{"formula": "BaBi3Fe4O12", "sg": "Pm", "xc": "r2SCAN+U", "net magnetization [Bohr magnetons per atom]": 0.00}